Calculations on willemite-II silicon nitride with PBEsol+D3 yield a shear modulus (Hill average) of 145.6 GPa, a Young's modulus (Hill average) of 366.3 GPa, an elastic constant C11 of 363.0 GPa, an elastic constant C12 of 196.9 GPa and an elastic constant C44 of 211.9 GPa. Experiment gives Si3N4 (P63/m) a shear modulus of 121 GPa (ceramic, hot-pressed NC-132, with sintering additive, uncorroded) and a Young's modulus of 320 GPa (ceramic, hot-pressed, 0% open porosity). Calculations on CaHfO2F2 in R3m, no. 160 with SevenNet-0 (machine-learned potential) yield a bulk modulus of 129 GPa.